Calculated properties

| Formula | Symmetry | experiment | Theory | Formation energy [eV/atom] |
|---|---|---|---|---|
| cubic CsK₂Sb | - | - | RPA@r2SCAN | -0.5 |
| MgZnInSn | P3m1, no. 156 | - | r2SCAN+SOC | 0.0 |
| Cu3Sn2S2 | R-3m | - | LDA | -0.2 |
| MgTiRuIr | F-43m, no. 216 | - | PET-MAD-S 1.6 (machine-learned potential) | -0.7 |
| Cd₂Zn₂SSe₃ | P3m1, no. 156 | - | HSE06 | -0.8 |
| Ba₂Y₂LiAg₃ | I4mm, no. 107 | - | r2SCAN+SOC | -0.2 |
| Cd₃MgSeTe₃ | R3m, no. 160 | - | LDA | -0.5 |
| CaGeO3 | R-3 | CaGeO3 (triclinic, P-1): formation enthalpy = -1285.3 kJ/mol (298 K) | MACE-MPA-0+D3(BJ) (machine-learned potential) | -2.5 |